Simulation summary

We ran r2SCAN+rVV10 on Sr11Pb4W3N12 [R3] and found that its density is 6.34 g/cm³, its energy above competing phases is 163 meV/atom and its cohesive energy is 4.80 eV/atom.

When HgBaRa2Na2As2S2 [No. 164] is calculated with HSE06, the theoretical band gap is 1.57 eV.

When TaSi4N7 [No. 216] is calculated with r2SCAN, the formation energy is -1.09 eV per atom.

When SnSbTe3 [No. 11] is calculated with r2SCAN+rVV10, the density is 6.40 g/cm³, the energy above competing phases is 8 meV/atom, the cohesive energy is 2.93 eV/atom and the states at Fermi level is 0.47 per eV per atom.

When Nb5Ga2O10 [No. 38] is calculated with r2SCAN, the shear modulus is 43 GPa and the Young's modulus is 110 GPa.

When NbSiSe3 [No. 148] is calculated with r2SCAN+rVV10, the exfoliation energy is 20.1 meV/Å².

We ran r2SCAN+rVV10 on Zn3Sn3As2P4 [I-42d] and found that its net magnetic moment is 0.00 μB per atom.

When SrBaTeO5 [No. 62] is calculated with r2SCAN, the net magnetic moment is 0.00 μB per atom.

We ran r2SCAN on the (001) surface of W2Zn [Cmme] (remark: on (001), next to Zn) and found that its barrier to splitting gaseous H2 in r2SCAN is 1.32 eV, its transition-state energy for splitting H2 in r2SCAN is 1.32 eV and its energy of H2's fragments side by side in r2SCAN is 0.20 eV.

In the lab, Ga2S3 (Cc) shows a density of 3.65 g/cm³ (298 K) and a cohesive energy of 3.92 eV per atom (heats of formation). When hexagonal Ga2S3 [P61] is calculated with r2SCAN, the density is 3.56 g/cm³, the energy above competing phases is -32 meV/atom and the cohesive energy is 3.70 eV/atom.

When Cr7C5 [Pnma] is calculated with PBEsol, the formation energy is -0.17 eV per atom.

We ran r2SCAN+U+rVV10 on nickel orthotitanate (100) [No. 227] (remark: about 1.1 eV less on a face of like energy) and found that its semilocal electron affinity is 4.11 eV and its semilocal ionisation energy is 7.01 eV.

We ran r2SCAN on the hydrogen interstitial (H_i) in Ni16Ca6Si7 [No. 160] and found that its binding energy of one added H atom is 0.36 eV, its volume that one added H atom takes up is 3.7 Å³ and its change of the cell's net moment with one H atom added is 0.00 μB.

When YGeO [No. 129] is calculated with r2SCAN, the net magnetic moment is 0.00 μB per atom.

We ran HSE06+D3 on Mo12PtS24 [No. 156] and found that its net magnetic moment is 0.00 μB per atom.

We ran r2SCAN on Mo6IrY11Ba18O54 [No. 2] and found that its theoretical band gap is 0.41 eV.

We ran r2SCAN on AlLiC [No. 62] and found that its volume is 10.0 Å³ per atom.

We ran r2SCAN+U on Pt7Cu6AgCa2O24 [No. 2] and found that its formation energy is -0.97 eV per atom.

We ran HSE06 on Bi2NaOS2Cl [No. 129] and found that its theoretical least direct gap is 1.35 eV.

When Ti6O2N [No. 162] is calculated with r2SCAN, the volume is 12.1 Å³ per atom.

When GaMo5 (0001) [No. 164] is calculated with the study of adsorption in HSE06+D4 (starting from r2SCAN's structures), the adsorption energy of H by HSE06+D4 is -0.67 eV, the adsorption energy of N by HSE06+D4 is -1.80 eV and the adsorption energy of H less that of N by HSE06+D4 is 1.13 eV.

We ran DD-r2SCANH with spin-orbit coupling on gallium mononitride and found that its excess of the least direct gap over the band gap by DD-r2SCANH is 0.00 eV.

When Al2ZnMgGeTe3 [No. 4] is calculated with derived from a search for surface states (r2SCAN), the share of the crystal's semilocal gap that the face keeps is 96 %.

We ran DD-r2SCANH with spin-orbit coupling on Be3TeSe2 [No. 119] and found that its theoretical band gap is 3.11 eV.